Computed values

Co1 Fe1 K1 O4 (I-4, No. 82) by DFT-r2SCAN -> formation energy per atom -1.50 eV/atom
Fe5O8 (F-43m) by DFT-r2SCAN -> formation energy per atom -1.46 eV/atom
Cu1 Nd1 Sb2 (P4/nmm, No. 129) by r²SCAN+rVV10 -> formation energy per atom -0.79 eV/atom
Ga1 Li2 Na1 P2 (I-42d, No. 122) by HSEsol -> formation energy per atom -0.59 eV/atom